r2SCAN run on Y2ZrIr3 (P-3m1) finished: EFG Vzz (Y) = -0.43 ×10²¹ V/m², quadrupole asymmetry parameter for yttrium = 0.00, EFG Vzz (Zr) = 1.82 ×10²¹ V/m², quadrupole asymmetry parameter for zirconium = 0.00, Zr NQCC (absolute value) = 7.73 MHz, position of the highest-frequency peak in the zirconium NQR spectrum = 2.32 MHz
r2SCAN run on Ag3Zn6Ga2 (C2/m) finished: EFG Vzz (Ga) = -4.58 ×10²¹ V/m², quadrupole asymmetry parameter for gallium = 0.27, Ga NQCC (absolute value) = 19.0 MHz, position of the highest-frequency peak in the gallium NQR spectrum = 9.59 MHz
r²SCAN+rVV10 run on Cs2BaThS4 (P2/m) finished: EFG Vzz (Ba) = 9.86 ×10²¹ V/m², quadrupole asymmetry parameter for barium = 0.80, Ba NQCC (absolute value) = 56.3 MHz, position of the highest-frequency peak in the barium NQR spectrum = 31.0 MHz, EFG Vzz (Th) = 24.4 ×10²¹ V/m², quadrupole asymmetry parameter for thorium = 0.74
r2SCAN run on Ti3CuGa2 (P4/mmm) finished: EFG Vzz (Cu) = -3.83 ×10²¹ V/m², quadrupole asymmetry parameter for copper = 0.02, Cu NQCC (absolute value) = 20.4 MHz, position of the highest-frequency peak in the copper NQR spectrum = 10.2 MHz, EFG Vzz (Ga) = -8.75 ×10²¹ V/m², quadrupole asymmetry parameter for gallium = 0.04
r2SCAN run on Zr2Se2S (Immm) finished: EFG Vzz (S) = -3.11 ×10²¹ V/m², quadrupole asymmetry parameter for sulfur = 0.35, S NQCC (absolute value) = 5.22 MHz, position of the highest-frequency peak in the sulfur NQR spectrum = 2.66 MHz
r2SCAN run on Sc11Ni4In9 (Cmmm) finished: EFG Vzz (Ni) = 3.55 ×10²¹ V/m², quadrupole asymmetry parameter for nickel = 0.95, Ni NQCC (absolute value) = 13.9 MHz, position of the highest-frequency peak in the nickel NQR spectrum = 7.92 MHz
r²SCAN+rVV10 run on MnTeSe4 (C2/m) finished: EFG Vzz (Mn) = 0.83 ×10²¹ V/m², quadrupole asymmetry parameter for manganese = 0.48, Mn NQCC (absolute value) = 6.64 MHz, position of the highest-frequency peak in the manganese NQR spectrum = 1.91 MHz, EFG Vzz (Te) = 6.13 ×10²¹ V/m², quadrupole asymmetry parameter for tellurium = 0.25
r2SCAN run on La2Rh6SnB (R-3m) finished: EFG Vzz (Sn) = -17.9 ×10²¹ V/m², quadrupole asymmetry parameter for tin = 0.00, EFG Vzz (B) = -0.06 ×10²¹ V/m², quadrupole asymmetry parameter for boron = 0.00, B NQCC (absolute value) = 0.057 MHz, position of the highest-frequency peak in the boron NQR spectrum = 0.029 MHz
r2SCAN run on LaRu4P4 (P4/mmm) finished: EFG Vzz (La) = -10.8 ×10²¹ V/m², quadrupole asymmetry parameter for lanthanum = 0.00, La NQCC (absolute value) = 53.9 MHz, position of the highest-frequency peak in the lanthanum NQR spectrum = 11.5 MHz, EFG Vzz (Ru) = 6.21 ×10²¹ V/m², quadrupole asymmetry parameter for ruthenium = 0.32
r²SCAN+rVV10 run on C20H14O2S2 (C2/c) finished: EFG Vzz (O) = -15.7 ×10²¹ V/m², quadrupole asymmetry parameter for oxygen = 0.06, O NQCC (absolute value) = 9.70 MHz, position of the highest-frequency peak in the oxygen NQR spectrum = 2.91 MHz, EFG Vzz (S) = 16.7 ×10²¹ V/m², quadrupole asymmetry parameter for sulfur = 0.49
r2SCAN run on Pb2ScInS5 (Cmc21) finished: EFG Vzz (Sc) = -0.81 ×10²¹ V/m², quadrupole asymmetry parameter for scandium = 0.17, Sc NQCC (absolute value) = 4.29 MHz, position of the highest-frequency peak in the scandium NQR spectrum = 0.916 MHz, EFG Vzz (In) = -9.84 ×10²¹ V/m², quadrupole asymmetry parameter for indium = 0.85
r2SCAN run on Ca4InGe3 (Pmm2) finished: EFG Vzz (In) = 4.51 ×10²¹ V/m², quadrupole asymmetry parameter for indium = 0.88, In NQCC (absolute value) = 84.2 MHz, position of the highest-frequency peak in the indium NQR spectrum = 13.1 MHz
r2SCAN run on Ca2Ga3Al (Fmmm) finished: EFG Vzz (Al) = 2.18 ×10²¹ V/m², quadrupole asymmetry parameter for aluminum = 0.06, Al NQCC (absolute value) = 7.73 MHz, position of the highest-frequency peak in the aluminum NQR spectrum = 2.32 MHz
r²SCAN+U run on FeHfTaO6 (P42nm) finished: EFG Vzz (Ta) = -14.6 ×10²¹ V/m², quadrupole asymmetry parameter for tantalum = 0.81, Ta NQCC (absolute value) = 1123 MHz, position of the highest-frequency peak in the tantalum NQR spectrum = 224 MHz
r2SCAN run on LaY2Ag2Al7 (R-3m) finished: EFG Vzz (Ag) = -3.55 ×10²¹ V/m², quadrupole asymmetry parameter for silver = 0.00
r²SCAN+rVV10 run on Rb4CdBr6 (R-3c) finished: EFG Vzz (Cd) = -0.089 ×10²¹ V/m², quadrupole asymmetry parameter for cadmium = 0.00, EFG Vzz (Br) = 13.9 ×10²¹ V/m², quadrupole asymmetry parameter for bromine = 0.19, Br NQCC (absolute value) = 103 MHz, position of the highest-frequency peak in the bromine NQR spectrum = 52.0 MHz
r2SCAN run on Ba2GeS3F2 (Pnma) finished: EFG Vzz (Ba) = 1.53 ×10²¹ V/m², quadrupole asymmetry parameter for barium = 0.86, Ba NQCC (absolute value) = 8.72 MHz, position of the highest-frequency peak in the barium NQR spectrum = 4.87 MHz, EFG Vzz (Ge) = -10.0 ×10²¹ V/m², quadrupole asymmetry parameter for germanium = 0.27
r²SCAN+rVV10 run on CaAgScCl6 (P-31c) finished: EFG Vzz (Sc) = 0.11 ×10²¹ V/m², quadrupole asymmetry parameter for scandium = 0.00, Sc NQCC (absolute value) = 0.584 MHz, position of the highest-frequency peak in the scandium NQR spectrum = 0.125 MHz, EFG Vzz (Cl) = -6.33 ×10²¹ V/m², quadrupole asymmetry parameter for chlorine = 0.96
r2SCAN run on Pb2SnO4 (P42/mbc) finished: EFG Vzz (Pb) = -34.5 ×10²¹ V/m², quadrupole asymmetry parameter for lead = 0.42, EFG Vzz (Sn) = 7.14 ×10²¹ V/m², quadrupole asymmetry parameter for tin = 0.35
r2SCAN run on Ti4Ni15Al (P4/mmm) finished: EFG Vzz (Al) = -0.03 ×10²¹ V/m²
r²SCAN+rVV10 run on NbSeCl (R3m) finished: EFG Vzz (Nb) = -1.49 ×10²¹ V/m², quadrupole asymmetry parameter for niobium = 0.00, Nb NQCC (absolute value) = 11.6 MHz, position of the highest-frequency peak in the niobium NQR spectrum = 1.93 MHz, EFG Vzz (Se) = -9.77 ×10²¹ V/m², quadrupole asymmetry parameter for selenium = 0.00
r2SCAN run on LaPd2Al8 (C2/m) finished: EFG Vzz (La) = 4.02 ×10²¹ V/m², quadrupole asymmetry parameter for lanthanum = 0.09, La NQCC (absolute value) = 20.0 MHz, position of the highest-frequency peak in the lanthanum NQR spectrum = 4.29 MHz, EFG Vzz (Pd) = -1.38 ×10²¹ V/m², quadrupole asymmetry parameter for palladium = 0.98
r²SCAN+rVV10 run on RbTlMgCl6 (P312) finished: EFG Vzz (Mg) = -0.062 ×10²¹ V/m², quadrupole asymmetry parameter for magnesium = 0.00, Mg NQCC (absolute value) = 0.298 MHz, position of the highest-frequency peak in the magnesium NQR spectrum = 0.089 MHz, EFG Vzz (Cl) = 11.3 ×10²¹ V/m², quadrupole asymmetry parameter for chlorine = 0.68
r²SCAN+U+rVV10 run on KMnAsCl6 (P312) finished: EFG Vzz (Cl) = 11.3 ×10²¹ V/m², quadrupole asymmetry parameter for chlorine = 0.73, Cl NQCC (absolute value) = 22.4 MHz, position of the highest-frequency peak in the chlorine NQR spectrum = 12.1 MHz
r2SCAN run on Ca2Pd4GaAs3 (P-4m2) finished: EFG Vzz (Ca) = -0.84 ×10²¹ V/m², quadrupole asymmetry parameter for calcium = 0.80, Ca NQCC (absolute value) = 0.829 MHz, position of the highest-frequency peak in the calcium NQR spectrum = 0.166 MHz, EFG Vzz (Ga) = -6.25 ×10²¹ V/m², quadrupole asymmetry parameter for gallium = 0.00
r²SCAN+rVV10 run on C17H13CuIN3S (P-1) finished: EFG Vzz (Cu) = 5.27 ×10²¹ V/m², quadrupole asymmetry parameter for copper = 0.07, Cu NQCC (absolute value) = 28.0 MHz, position of the highest-frequency peak in the copper NQR spectrum = 14.0 MHz, EFG Vzz (S) = 19.1 ×10²¹ V/m², quadrupole asymmetry parameter for sulfur = 0.26
r2SCAN run on Li10Zn4O9 (P42/nmc) finished: EFG Vzz (Zn) = 1.60 ×10²¹ V/m², quadrupole asymmetry parameter for zinc = 0.04, Zn NQCC (absolute value) = 4.71 MHz, position of the highest-frequency peak in the zinc NQR spectrum = 1.41 MHz
r2SCAN run on CaNiGe2Si (I4mm) finished: EFG Vzz (Si) = -3.70 ×10²¹ V/m², quadrupole asymmetry parameter for silicon = 0.00
r2SCAN run on Y8Zn2In (C2/m) finished: EFG Vzz (Zn) = 0.47 ×10²¹ V/m², quadrupole asymmetry parameter for zinc = 0.98, Zn NQCC (absolute value) = 1.38 MHz, position of the highest-frequency peak in the zinc NQR spectrum = 0.366 MHz, EFG Vzz (In) = -5.73 ×10²¹ V/m², quadrupole asymmetry parameter for indium = 0.23
r2SCAN run on Sc2Mg2Ni (I4/mmm) finished: EFG Vzz (Sc) = 0.89 ×10²¹ V/m², quadrupole asymmetry parameter for scandium = 0.00, Sc NQCC (absolute value) = 4.74 MHz, position of the highest-frequency peak in the scandium NQR spectrum = 1.02 MHz, EFG Vzz (Mg) = 0.01 ×10²¹ V/m², EFG Vzz (Ni) = 0.55 ×10²¹ V/m²
r²SCAN+U run on RbCrMoF6 (C2/c) finished: EFG Vzz (Rb) = -4.97 ×10²¹ V/m², quadrupole asymmetry parameter for rubidium = 0.07, Rb NQCC (absolute value) = 16.0 MHz, position of the highest-frequency peak in the rubidium NQR spectrum = 8.03 MHz, EFG Vzz (Cr) = -7.30 ×10²¹ V/m², quadrupole asymmetry parameter for chromium = 0.24
r²SCAN+rVV10 run on C16H12N2O2 (P-1) finished: EFG Vzz (O) = -13.8 ×10²¹ V/m², quadrupole asymmetry parameter for oxygen = 0.49, O NQCC (absolute value) = 8.56 MHz, position of the highest-frequency peak in the oxygen NQR spectrum = 2.46 MHz, EFG Vzz (N) = -5.75 ×10²¹ V/m², quadrupole asymmetry parameter for nitrogen = 0.18